crystal	symmetry	system	functional	result
CrFeB8	P2/m	-	DFT (PBE)	DOS within ~0.4 eV of E_F 0.256 states/eV per atom; alloy formation enthalpy from the Pnnm parent compounds FeB4 and CrB4 -5.519 meV/atom
PbGeSi4	P3m1	neutral Si vacancy (site 1 of 4), 24-atom cell, from the pure elements	r2SCAN meta-GGA	E_form 2.49 eV
Hf3SeS5	P31m	-	PBE+D3(BJ)	average electron effective mass 0.54 m₀
Ta2VC3	P-3m1	-	DFT (PBE)	stiffness matrix element C33 528.5 GPa; stiffness matrix element C44 231.1 GPa; Poisson's ratio (Voigt–Reuss–Hill average) 0.229; polycrystalline longitudinal elastic wave velocity v_l 7.029 km/s; shear sound speed (polycrystalline) 4.166 km/s; Debye temperature Θ_D from the average sound velocity 626.6 K